We ran HSE06 hybrid DFT on a pair made of C on the O site and Li on the Ga site in β-Ga<sub>2</sub>O<sub>3</sub> (remark: C_O–Li_Ga(-1) has rearranged away from the named sites) and found that its E<sub>b</sub> for C<sub>O</sub><sup>+1</sup> + Li<sub>Ga</sub><sup>-2</sup> -> (C<sub>O</sub>–Li<sub>Ga</sub>)<sup>-1</sup> (positive means attraction) is 1.43 eV. We ran r2SCAN meta-GGA on a pair made of a H interstitial defect and a H interstitial defect in monoclinic HfZrO<sub>4</sub> in Pc, no. 7 (ordered alloy phase) and found that its E<sub>b</sub> for H<sub>i</sub><sup>+1</sup> + H<sub>i</sub><sup>+1</sup> -> (H<sub>i</sub>–H<sub>i</sub>)<sup>+2</sup> (positive means attraction) is -0.14 eV, its E<sub>b</sub> for H<sub>i</sub><sup>-1</sup> + H<sub>i</sub><sup>+1</sup> -> (H<sub>i</sub>–H<sub>i</sub>)<sup>0</sup> (positive means attraction) is 0.33 eV and its E<sub>b</sub> for H<sub>i</sub><sup>-1</sup> + H<sub>i</sub><sup>-1</sup> -> (H<sub>i</sub>–H<sub>i</sub>)<sup>-2</sup> (positive means attraction) is 0.37 eV. We ran r2SCAN meta-GGA on a pair made of N on the O site and antisite Zn on the Ga sublattice in monoclinic InGaZnO<sub>4</sub> in P2/m, no. 10 (ordered alloy phase) (remark: the host may rearrange around N_O–Zn_Ga(+2); the host may rearrange around N_O(+3); N_O(+3) may not be converged) and found that its E<sub>b</sub> for N<sub>O</sub><sup>+3</sup> + Zn<sub>Ga</sub><sup>-1</sup> -> (N<sub>O</sub>–Zn<sub>Ga</sub>)<sup>+2</sup> (positive means attraction) is 1.77 eV. When a pair made of Fe on the Ga site and a H interstitial defect in GaN is calculated with HSE06 hybrid DFT, the E<sub>b</sub> for Fermi energy at the valence band edge (positive means attraction) is 0.22 eV, the E<sub>b</sub> for Fermi energy at mid-gap (positive means attraction) is 0.43 eV, the E<sub>b</sub> for Fermi energy at the conduction band edge (positive means attraction) is 0.85 eV and the E<sub>b</sub> for neutral pair from neutral constituents (positive means attraction) is 2.02 eV. We ran r2SCAN meta-GGA on a pair made of a substitutional Al dopant and a single vacancy in diamond (C) and found that its E<sub>b</sub> for Al<sub>C</sub><sup>0</sup> + v<sub>C</sub><sup>+1</sup> -> (Al<sub>C</sub>–v<sub>C</sub>)<sup>+1</sup> (positive means attraction) is 7.09 eV, its E<sub>b</sub> for Al<sub>C</sub><sup>0</sup> + v<sub>C</sub><sup>0</sup> -> (Al<sub>C</sub>–v<sub>C</sub>)<sup>0</sup> (positive means attraction) is 7.16 eV, its E<sub>b</sub> for Al<sub>C</sub><sup>-1</sup> + v<sub>C</sub><sup>0</sup> -> (Al<sub>C</sub>–v<sub>C</sub>)<sup>-1</sup> (positive means attraction) is 6.73 eV and its E<sub>b</sub> for Al<sub>C</sub><sup>-1</sup> + v<sub>C</sub><sup>-1</sup> -> (Al<sub>C</sub>–v<sub>C</sub>)<sup>-2</sup> (positive means attraction) is 6.11 eV. When a pair made of Y on the Hf site and Zr on the Hf site in monoclinic HfO<sub>2</sub> in P2<sub>1</sub>/c, no. 14 is calculated with PBE0 (remark: the host may rearrange around Y_Hf(+1)), the E<sub>b</sub> for Y<sub>Hf</sub><sup>+1</sup> + Zr<sub>Hf</sub><sup>0</sup> -> (Y<sub>Hf</sub>–Zr<sub>Hf</sub>)<sup>+1</sup> (positive means attraction) is -0.02 eV. We ran PBE0 on a pair made of S on the O site and a missing Si atom in α-quartz SiO<sub>2</sub> in P3<sub>2</sub>21, no. 154 (remark: S_O–v_Si(-4) may not be converged; v_Si(-4) may not be converged) and found that its E<sub>b</sub> for S<sub>O</sub><sup>0</sup> + v<sub>Si</sub><sup>-4</sup> -> (S<sub>O</sub>–v<sub>Si</sub>)<sup>-4</sup> (positive means attraction) is 1.40 eV. We ran HSE06 hybrid DFT on a pair made of Ge on the Si site and a missing N atom in β-Si<sub>3</sub>N<sub>4</sub> and found that its E<sub>b</sub> for Ge<sub>Si</sub><sup>0</sup> + v<sub>N</sub><sup>+3</sup> -> (Ge<sub>Si</sub>–v<sub>N</sub>)<sup>+3</sup> (positive means attraction) is 0.24 eV, its E<sub>b</sub> for Ge<sub>Si</sub><sup>0</sup> + v<sub>N</sub><sup>+1</sup> -> (Ge<sub>Si</sub>–v<sub>N</sub>)<sup>+1</sup> (positive means attraction) is 1.03 eV, its E<sub>b</sub> for Ge<sub>Si</sub><sup>0</sup> + v<sub>N</sub><sup>0</sup> -> (Ge<sub>Si</sub>–v<sub>N</sub>)<sup>0</sup> (positive means attraction) is 1.17 eV, its E<sub>b</sub> for Ge<sub>Si</sub><sup>0</sup> + v<sub>N</sub><sup>-1</sup> -> (Ge<sub>Si</sub>–v<sub>N</sub>)<sup>-1</sup> (positive means attraction) is 1.21 eV, its E<sub>b</sub> for Ge<sub>Si</sub><sup>0</sup> + v<sub>N</sub><sup>-2</sup> -> (Ge<sub>Si</sub>–v<sub>N</sub>)<sup>-2</sup> (positive means attraction) is 1.52 eV and its E<sub>b</sub> for Ge<sub>Si</sub><sup>-2</sup> + v<sub>N</sub><sup>-1</sup> -> (Ge<sub>Si</sub>–v<sub>N</sub>)<sup>-3</sup> (positive means attraction) is 1.18 eV.